Calculated properties

When bond breaking in a free WH molecule to give neutral W and H atoms is calculated with ωB97M-V//ωB97X-D3(BJ) (remark: not checked against measurements; a ground state's spin is unsure), the bond dissociation energy at 0 K is 2.87 eV.
We ran ωB97M-V//ωB97X-D3(BJ) on H₂NO → HNO + H (gas phase) (remark: not checked against measurements) and found that its bond dissociation energy at 0 K is 2.78 eV.
When the unimolecular gas-phase decomposition of Si(SiH₃)Cl to SiCl + SiH₃ is calculated with r2SCAN-D4//ωB97X-D3(BJ) (remark: not checked against measurements), the bond dissociation energy at 0 K is 2.25 eV.
When the gas-phase dissociation MoO2I2 → MoO2I + I is calculated with B2GP-PLYP-D3(BJ)//ωB97X-D3(BJ) (remark: not checked against measurements), the bond dissociation energy at 0 K is 3.20 eV.